cubic Sc6Al2O(111) slab (Fm-3m), 15.2-Å-thick slab / PBEsol / surface formation energy: 1.48 J/m^2
tetragonal V5Al3(100) slab (I-4m2), 7.4-Å-thick slab / WC (remark: doubtful: it includes the strain energy of another functional's geometry) / surface formation energy: 2.49 J/m^2
orthorhombic WCrB(100) slab (Immm), 9.1-Å-thick slab / PBEsol / surface formation energy: 4.33 J/m^2
trigonal InSnSb(11-20) slab (P3m1), 6.4-Å-thick slab / PBEsol / surface formation energy: 0.42 J/m^2
tetragonal FrTl2Cl3(100) slab (I4/mmm), 9.4-Å-thick slab / r2SCAN+SOC (remark: doubtful: it includes the strain energy of another functional's geometry) / surface formation energy: 0.13 J/m^2
trigonal Cd3S2Te(11-20) slab (P3m1), 8.5-Å-thick slab / vdW-DF-cx (remark: doubtful: it includes the strain energy of another functional's geometry) / surface formation energy: 0.40 J/m^2
tetragonal RuRh4Al5(101) slab (P4/mmm), 11.7-Å-thick slab / vdW-DF-cx (remark: doubtful: it includes the strain energy of another functional's geometry) / surface formation energy: 3.13 J/m^2
hexagonal Hf3IrAu2Al3(10-10) slab (P-62m), 17.3-Å-thick slab / PET-OMAD-S (machine-learned potential) / surface formation energy: 1.94 J/m^2
orthorhombic Ti2N2O(010) slab (Cmc21), 12.0-Å-thick slab / r²SCAN / surface formation energy: 1.47 J/m^2
hcp Ni (P63/mmc), (10-11) surface, 7.5 Å film / vdW-DF2 / surface formation energy: 1.88 J/m^2; vs lab value: Ni (Fm-3m): mean surface energy 1.94 J/m² (at melting point, in vacuum, zero creep)
rhombohedral YNiAl4Ge2(11-20) slab (R-3m), 4.1-Å-thick slab / HSE06 (remark: doubtful: it includes the strain energy of another functional's geometry) / surface formation energy: 1.26 J/m^2
orthorhombic MgRhIn2(001) slab (Cmcm), 8.4-Å-thick slab / PBEsol / surface formation energy: 1.10 J/m^2
orthorhombic Pt2Al(100) slab (Pnma), 8.1-Å-thick slab / MEAM (force field) / surface formation energy: 1.91 J/m^2
hexagonal TbPtP(11-20) slab (P-6m2), 4.1-Å-thick slab / LDA+U (remark: doubtful: it includes the strain energy of another functional's geometry) / surface formation energy: 1.51 J/m^2
hexagonal Ti4AlSnC2(11-20) slab (P-6m2), 4.6-Å-thick slab / r²SCAN / surface formation energy: 2.34 J/m^2
orthorhombic ZrPtGe(001) slab (Pnma), 11.5-Å-thick slab / LDA (remark: doubtful: it includes the strain energy of another functional's geometry) / surface formation energy: 2.55 J/m^2